Compound & Case & Method & Remark & Result \\
\hline
amorphous TiO₂ surface bearing 4.1 OH groups per nm² & HfCl4 adsorbed on a full inhibitor layer of 3-hexyne (bound by hexyne + H* → C6H11*; 2.7 per nm²), less one molecule per cell,, 1.46 nm² cell & transition-state theory on HSE06-D3(BJ)//r2SCAN+rVV10 & not checked against measurements; one patch of a glass that a learned potential made; with estimated vibrations & Arrhenius E_a for molecular desorption at 250 °C 2.44 eV; base-10 logarithm of the rate constant for desorption of the intact molecule in s⁻¹ at 150 °C -12.2; base-10 logarithm of the rate constant for desorption of the intact molecule in s⁻¹ at 250 °C -6.7; base-10 logarithm of the rate constant for desorption of the intact molecule in s⁻¹ at 350 °C -2.9 \\
pristine Mo(110) & acetic acid adsorbed, 1.12 nm² cell & transition-state theory on r2SCAN+rVV10 & the adsorbed molecule has a nearly broken bond & Arrhenius E_a for molecular desorption at 250 °C 1.91 eV; log10 of the pre-exponential factor for molecular desorption in s⁻¹ at 250 °C 18.7; base-10 logarithm of the rate constant for desorption of the intact molecule in s⁻¹ at 150 °C -4.0; base-10 logarithm of the rate constant for desorption of the intact molecule in s⁻¹ at 250 °C 0.3; base-10 logarithm of the rate constant for desorption of the intact molecule in s⁻¹ at 350 °C 3.3; base-10 logarithm of the rate constant for desorption of the intact molecule in s⁻¹ at 450 °C 5.4 \\
amorphous Si₃N₄ surface with 4.3 NH₂ nm⁻² and 4.3 NH nm⁻² & (1,3-cyclohexadiene)(p-cymene)ruthenium adsorbed on a full inhibitor layer of acetylacetone (enol) (bound by Hacac + NH2* → C5H7O2* + NH3; 3.4 per nm²), less one molecule per cell,, 1.16 nm² cell & transition-state theory on rev-vdW-DF2//r2SCAN+rVV10 & not checked against measurements; crowded by its periodic images; one patch of a glass that a learned potential made; the slab has a lower form; with estimated vibrations & Arrhenius E_a for molecular desorption at 250 °C 0.63 eV; base-10 logarithm of the rate constant for desorption of the intact molecule in s⁻¹ at 150 °C 11.4; base-10 logarithm of the rate constant for desorption of the intact molecule in s⁻¹ at 250 °C 12.9 \\
amorphous SiO₂ surface bearing 4.1 OH groups per nm² & bis(cyclopentadienyl)dihydridomolybdenum adsorbed on a full inhibitor layer of (dimethylamino)trimethylsilane (bound by SiMe3(NMe2) + H* → SiC3H9* + C2H7N; 2.8 per nm²), less one molecule per cell,, 1.45 nm² cell & transition-state theory on rev-vdW-DF2//r2SCAN+rVV10 & not checked against measurements; one patch of a glass that a learned potential made; the slab has a lower form; with estimated vibrations & Arrhenius E_a for molecular desorption at 250 °C 0.55 eV; base-10 logarithm of the rate constant for desorption of the intact molecule in s⁻¹ at 150 °C 10.4; base-10 logarithm of the rate constant for desorption of the intact molecule in s⁻¹ at 250 °C 11.7; base-10 logarithm of the rate constant for desorption of the intact molecule in s⁻¹ at 350 °C 12.5 \\
bare W(110) & H2O adsorbed on a full inhibitor layer of aniline (bound by aniline → C6H6N* + ½ H2; 2.0 per nm²), 1.48 nm² cell & transition-state theory on rev-vdW-DF2//r2SCAN+rVV10 & r2SCAN+rVV10 missed its lab check on layers' densities and losses; includes a rearrangement of the surface & Arrhenius E_a for molecular desorption at 250 °C 0.61 eV; base-10 logarithm of the rate constant for desorption of the intact molecule in s⁻¹ at 150 °C 8.6; base-10 logarithm of the rate constant for desorption of the intact molecule in s⁻¹ at 250 °C 10.0; base-10 logarithm of the rate constant for desorption of the intact molecule in s⁻¹ at 350 °C 11.0; base-10 logarithm of the rate constant for desorption of the intact molecule in s⁻¹ at 450 °C 11.6 \\
Mo native oxide, modeled as a-MoO₃ with 4.1 OH/nm² & MoCl5 adsorbed on a full inhibitor layer of 3-hexyne (bound by hexyne + H* → C6H11*; 2.7 per nm²), 1.46 nm² cell & transition-state theory on r2SCAN+rVV10 & not checked against measurements; one patch of a glass that a learned potential made; with estimated vibrations & Arrhenius E_a for molecular desorption at 400 °C 0.78 eV; log10 of the pre-exponential factor for molecular desorption in s⁻¹ at 400 °C 18.3; base-10 logarithm of the rate constant for desorption of the intact molecule in s⁻¹ at 250 °C 10.8; base-10 logarithm of the rate constant for desorption of the intact molecule in s⁻¹ at 400 °C 12.5 \\
Si(100)-(2×1):H with one H per dimer atom & Mo(C6H6)2 adsorbed, 1.18 nm² cell & transition-state theory on r2SCAN+rVV10 & not checked against measurements; a structure isn't fully relaxed & Arrhenius E_a for molecular desorption at 250 °C 0.48 eV; log10 of the pre-exponential factor for molecular desorption in s⁻¹ at 250 °C 16.3; base-10 logarithm of the rate constant for desorption of the intact molecule in s⁻¹ at 150 °C 10.6; base-10 logarithm of the rate constant for desorption of the intact molecule in s⁻¹ at 250 °C 11.7; base-10 logarithm of the rate constant for desorption of the intact molecule in s⁻¹ at 350 °C 12.4; base-10 logarithm of the rate constant for desorption of the intact molecule in s⁻¹ at 450 °C 12.9 \\
bare Ru(0001) & tricarbonyl(trimethylenemethane)ruthenium adsorbed on a full inhibitor layer of methanethiol (bound by MeSH → CH3S* + ½ H2; 6.3 per nm²), less one molecule per cell,, 1.57 nm² cell & transition-state theory on optB88-vdW//r2SCAN+rVV10 & not checked against measurements; with estimated vibrations & Arrhenius E_a for molecular desorption at 250 °C 0.57 eV; base-10 logarithm of the rate constant for desorption of the intact molecule in s⁻¹ at 150 °C 10.7; base-10 logarithm of the rate constant for desorption of the intact molecule in s⁻¹ at 250 °C 12.0; base-10 logarithm of the rate constant for desorption of the intact molecule in s⁻¹ at 350 °C 12.9 \\